Q: What does r2SCAN+U give for Hg2Ni2SF6 (Fd-3m)?
A: The mean atomic volume is 14.0 A^3/atom.

Q: What does r2SCAN+rVV10 shifted to the HSE06 gap give for C10H10F2S2 (P-1)?
A: The threshold energy for direct absorption of 1 per micrometer is 4.42 eV, the calculated absorption onset relative to the band gap is 0.22 eV, the threshold energy for direct absorption of 10 per micrometer is 5.13 eV, the α at 589 nm (direct transitions only) is 0.00 per μm and the ideal PCE at 0.5 μm absorber thickness (direct transitions only) is 0.0 %.